Calculated properties

Calculations on the aqueous [Ni(C2H3O2)3(H2O)3]⁻ ion (octahedral, triplet, ligand bound by 3 carboxyl O; ligand, in any protonation state: acetate) with ωB97M-V/SMD//B3LYP-D4 with no outer waters yield a WBI of the Ni–O bond to the ligand's carboxyl group of 0.18 and a Ni–O(water) Wiberg bond order of 0.16.